Computed values

1. α-cristobalite SiO2(101) with 4.9 single silanols per nm², N atom (in CH6AlN2; bonded to H, N and Al; accepting an H bond from O) of the adsorbed product of the step O-AlMe2* + N2H4 → O-AlMe(NHNH2)* + CH4 (earlier: AlMe3 monomer binds at O-H and loses Me as CH4), coverage 0.61 per nm²: HSE06 ΔSCF on r2SCAN+rVV10 geometries (remark: its lab check passed, but had no case like this; the product may have lower forms) core-level N 1s binding energy (from the vacuum level of the adsorbate-free surface, calibrated to one measured line) 405.11 eV
2. bare (111)-oriented aluminum surface, N atom (bonded to 2 C and Si, and to Al of the surface) of intact adsorbed SiMe2(NMe2)2, adsorption density 0.91 nm⁻²: r2SCAN ΔSCF on r2SCAN+rVV10 geometries (remark: its lab check passed, but had no case like this; the hole is probably overscreened in this small cell) core-level N 1s binding energy (from the Fermi level, calibrated to one measured line) 400.07 eV
3. amorphous Ta2O5 with a surface OH density of 4.7 nm⁻², N atom (in C6H19N3OTa; bonded to 2 C and Ta; one of 3 alike) of the adsorbed product of the step O-Ta(NMe2)4* + H2O → O-Ta(NMe2)3(OH)* + HNMe2 (earlier: Ta(NMe2)5 binds at O-H and loses NMe2 as HNMe2), adsorption density 0.79 nm⁻²: HSE06 ΔSCF on r2SCAN+rVV10 geometries (remark: its lab check passed, but had no case like this; one small patch, and a learned potential made the glass; the surface is metastable, as it has a lower form; the product may have lower forms) core-level N 1s binding energy (from the vacuum level of the adsorbate-free surface, calibrated to one measured line) 402.96 eV
4. α-Al2O3 (0001) (hydroxylated, bridging OH: 15.3 nm⁻²), N atom (in a molecule with no bond to the surface; bonded to 2 C and Zr; accepting an H bond from O; one of 3 alike) of intact adsorbed ZrCp(NMe2)3, adsorption density 0.73 nm⁻²: HSE06 ΔSCF on r2SCAN+rVV10 geometries (remark: its lab check passed, but had no case like this) core-level N 1s binding energy (from the vacuum level of the adsorbate-free surface, calibrated to one measured line) 401.83 eV
5. β-Si3N4(0001) slab terminated by 6.0 NH2 and 6.0 NH per square nanometer of surface, surface N atom (bonded to 2 H and Si, and to Fe of the adsorbate; donating an H bond to N; level with the adsorbate-free surface's top heavy atom) beside the adsorbed product of the step Fe(CO)5 → Fe(CO)4* + CO, adsorption density 0.67 nm⁻²: r2SCAN ΔSCF on r2SCAN+rVV10 geometries (remark: its lab check passed, but had no case like this; the product may have lower forms; less sure, as electrons probably drifted into a level that the hole pulls down) core-level N 1s binding energy (from the vacuum level of the adsorbate-free surface, calibrated to one measured line) 402.60 eV, core-level N 1s binding-energy shift (relative to the substrate's own line) 2.18 eV, final-state (screening) part of the N 1s shift (relative to the substrate's own line) 0.37 eV
6. pristine AlN (10-10) facet, N atom (in C2H6N; bonded to 2 C, and to Al of the surface) of reacted Sn(NMe2)4 (split into C4H12N2Sn (on Al and N), C2H6N (on Al and N) and C2H6N (on Al)), adsorption density 0.59 nm⁻²: HSE06 ΔSCF on r2SCAN+rVV10 geometries (remark: its lab check passed, but had no case like this; other products may be lower) core-level N 1s binding energy (from the vacuum level of the adsorbate-free surface, calibrated to one measured line) 402.65 eV, core-level N 1s binding-energy shift (relative to the substrate's own line) 1.53 eV
7. OH-terminated β-Ga2O3(010) with 5.8 terminal and 5.8 bridging hydroxyls per nm², N atom (in C8H26HfN4; bonded to 2 C and Hf; one of 2 alike) of reacted Hf(NMe2)4 (turned into C8H26HfN4 (with H2 from the slab, on O)), adsorption density 0.73 nm⁻²: r2SCAN ΔSCF on r2SCAN+rVV10 geometries (remark: its lab check passed, but had no case like this; other products may be lower) core-level N 1s binding energy (from the vacuum level of the adsorbate-free surface, calibrated to one measured line) 402.86 eV
8. NH-terminated TiN(111) (1 ML of NH on the sites of the next N layer), surface N atom (bonded to 3 Ti; accepting an H bond from N; 0.1 Å above the adsorbate-free surface's top heavy atom) beside reacted NF3 (split into F2HN (with H from the slab, with no bond to the surface) and F (on Ti)), adsorption density 1.08 nm⁻²: RPBE ΔSCF on r2SCAN+rVV10 geometries (remark: its lab check passed, but had no case like this; an idealized termination; other products may be lower) core-level N 1s binding energy (from the Fermi level, calibrated to one measured line) 395.85 eV, core-level N 1s binding-energy shift (relative to the substrate's own line) -1.37 eV
9. OH-terminated m-ZrO2(-111) (4.5 bridging OH nm⁻²), N atom (bonded to H, N and C; donating an H bond to O) of intact adsorbed benzotriazole, adsorption density 0.75 nm⁻²: PBEsol ΔSCF on r2SCAN+rVV10 geometries (remark: its lab check passed, but had no case like this; at best metastable, as a reacted form is lower; a bond of the surface opens) core-level N 1s binding energy (from the vacuum level of the adsorbate-free surface, calibrated to one measured line) 405.44 eV
10. amorphous HfO2 with a surface OH density of 6.7 nm⁻², N atom (in C6H18N3Zr; bonded to 2 C and Zr; one of 3 alike) of the adsorbed product of the step O-H* + Zr(NMe2)4 → O-Zr(NMe2)3* + HNMe2, adsorption density 0.84 nm⁻²: HSE06 ΔSCF on r2SCAN+rVV10 geometries (remark: its lab check passed, but had no case like this; one small patch, and a learned potential made the glass; the product may have lower forms) core-level N 1s binding energy (from the vacuum level of the adsorbate-free surface, calibrated to one measured line) 401.85 eV
11. pristine Si0.5Ge0.5(100) with buckled dimers in a p(2×2) arrangement, N atom (bonded to 3 H, and to Si of the surface) of intact adsorbed NH3, adsorption density 0.82 nm⁻²: PBEsol ΔSCF on r2SCAN+rVV10 geometries (remark: one random arrangement of the alloy) core-level N 1s binding energy (from the vacuum level of the adsorbate-free surface, calibrated to one measured line) 406.52 eV
12. nitrided SiO2 on 4H-SiC(11-20), N atom (bonded to 3 Si at 1.73 to 1.75 Å; 4.4 Å from the defect's centre; 1.0 Å into the 4H-SiC from the interface) at interstitial H (charge -1; 2.4 Å into the amorphous SiO2 from the interface) in a stack: r2SCAN ΔSCF on HSE06 geometries (remark: atoms' shifts narrowly missed their lab check; one small model of the interface) core-level N 1s binding energy (from the valence band maximum of 4H-SiC, calibrated to one measured line) 395.91 eV
13. amorphous InGaZnO4 with a surface OH density of 6.9 nm⁻², N atom (in C12H33N4Zr; bonded to H, 2 C and Zr) of reacted Zr(NEtMe)4 (turned into C12H33N4Zr (with H from the slab, on Ga and O)), adsorption density 0.43 nm⁻²: PBEsol ΔSCF on r2SCAN+rVV10 geometries (remark: its lab check passed, but had no case like this; one small patch, and a learned potential made the glass; the surface is metastable, as it has a lower form; other products may be lower) core-level N 1s binding energy (from the vacuum level of the adsorbate-free surface, calibrated to one measured line) 404.36 eV